Computed values

According to HSE06, a gallium atom occupying a boron lattice site (3-fold site) in Ru2B3 (P6_3/mmc) (with 2.38% gallium) has a DOS near E_F (about ±0.4 eV) of 0.143 states/eV per atom.
At the optB88-vdW level, a neutral H interstitial in SrNbO3 (I4/mcm) (30-atom cell) shows a DOS near E_F (about ±0.4 eV) of 0.240 states/eV per atom.